First-principles data

cubic ordered Sn0.5Ge2.5N4 (F-43m), under uniaxial strain of +0.8% in the [001] direction by GLLB-SC => me* 0.16 m0
orthorhombic ordered Ga0.125Al0.875N (Pmm2), under uniaxial strain of +1.5% in the [001] direction, other dimensions fixed by DFT (PBEsol) => me* 0.37 m0
hexagonal ordered Sn0.5Si0.5C (P63mc) by WC => me* 0.30 m0
orthorhombic gallium vanadate (Cmmm) by DFT (PBE) => me* 0.72 m0